According to rev-vdW-DF2, ordered Mo0.5W0.5Te2 in C2/m, monoclinic has a formation energy of -0.2 eV per atom.

According to PBE+D4, a neutral missing Ga atom in ordered Ga0.5Al1.5O3 in R3, rhombohedral (supercell size: 40 atoms, reference: pure elements) (remark: doubtful: it includes the strain energy of another functional's geometry) has a formation enthalpy of 8.8 eV.

When Ga2Te3 (F-43m) is measured, the band gap is 1.3 eV. According to HSE06@PBE, gallium sesquitelluride in Cc, monoclinic has a calculated energy gap of 1.2 eV.

At the r2SCAN meta-GGA level, a slab model of the (11-20) surface of molybdenum mononitride (~7 Å thick, outermost Mo replaced by Nb) shows a total DOS at the Fermi energy of 0.540 states/eV per atom.

At the MACE-MPA-0 (machine-learned potential) level, MgBi2O6 in Pmn2_1, orthorhombic shows a bulk modulus B of 83 GPa.

According to HSE06 hybrid DFT, PdPtSe2S2 in P-1, triclinic (remark: doubtful: it includes the strain energy of another functional's geometry) has an enthalpy of mixing ΔH_mix from the P21/c end members PdSeS and PtSeS of -3.580 meV per atom.

According to r2SCAN+rVV10, Al substituting for Ge (site 4 of 4) in Ge4SSe3 in Pm (12.5% Al) has a cell length a of 4.713 Å, a unit cell dimension b of 3.734 Å, a lattice parameter c of 10.25 Å, a mean dopant-site bond length (CN = 3) of 2.469 Å and a relative change in mean atomic volume of -2.219 %.

According to MACE-MPA-0 (machine-learned potential), O on the N site (next to 2 Al and 2 Ga) in GaAl2N3 in P2, monoclinic (1 of 12 replaced) has a ΔE_sub of -2.1 eV.

At the DFT-LDA level, ScSnGeSbSe3S2 in P3m1, trigonal (remark: doubtful: it includes the strain energy of another functional's geometry) shows an enthalpy of mixing ΔH_mix from the P3m1 end members ScSnGeSbSe5 and ScSnGeSbS5 of 33.69 meV per atom.

Experimentally, PtSi (Pnma) has a work function of 5.4 eV (300 K). According to DFT (PBE), MnP-type platinum monosilicide(001) surface (film thickness 12.0 Å) has a work function of 4.7 eV.

At the DFT (PBE) level, the (110) surface of 3C-SiC in F-43m (13.9 Å film, hydrogen-capped) shows an E_surf with the bulk solid and H2 molecules as reference states of -0.080 J m⁻².

According to r2SCAN meta-GGA, CuRu3(111) surface in Pm-3m, cubic (film thickness 8.6 Å) (remark: doubtful) has a work function of 5.1 eV.